At the DFT-r2SCAN level, Ag1 In1 S4 Zn2 (I-4) shows a calculated density of 4.57 g/cm3, a formation energy ΔE_cp relative to the most competing phases of 13 meV per atom and a cohesion energy of 3.26 eV per atom.
At the DFT-r2SCAN level, Ba6 Np1 O8 (Fm-3m) shows a calculated density of 6.08 g/cm3, a formation energy ΔE_cp relative to the most competing phases of 26 meV per atom and a cohesion energy of 5.58 eV per atom.
At the DFT-r2SCAN level, N6 Nb5 (P63/mcm) shows a calculated density of 7.45 g/cm3, a formation energy ΔE_cp relative to the most competing phases of -33 meV per atom, a cohesion energy of 6.82 eV per atom and a density of states at the Fermi level of 0.41 per eV per atom.
At the DFT-r2SCAN level, Ag1 Ga1 Mg2 Te4 (I-42m) shows a calculated density of 4.74 g/cm3, a formation energy ΔE_cp relative to the most competing phases of 14 meV per atom and a cohesion energy of 2.96 eV per atom.
According to DFT-r2SCAN, NaCuTe (P4/nmm) has a calculated density of 5.26 g/cm3, a formation energy ΔE_cp relative to the most competing phases of 34 meV per atom and a cohesion energy of 3.00 eV per atom.
According to DFT-r2SCAN, Sr4V4O11 (C2/m) has a calculated density of 4.88 g/cm3, a formation energy ΔE_cp relative to the most competing phases of 17 meV per atom and a cohesion energy of 5.96 eV per atom.
At the r²SCAN+rVV10 level, In2Te3 (Imm2) shows a calculated density of 5.65 g/cm3, a formation energy ΔE_cp relative to the most competing phases of 9 meV per atom and a cohesion energy of 2.97 eV per atom. In experiments on In2Te3 (F-43m), the cohesive energy is 2.72 eV per atom (heats of formation). In experiments on In2Te3 (sphalerite, F-43m), the density is 5.8 g/cm³ (high-temperature form).
At the DFT-r2SCAN level, Fe9 Lu2 Tm1 (R-3m) shows a calculated density of 9.37 g/cm3, a formation energy ΔE_cp relative to the most competing phases of 18 meV per atom and a density of states at the Fermi level of 0.52 per eV per atom.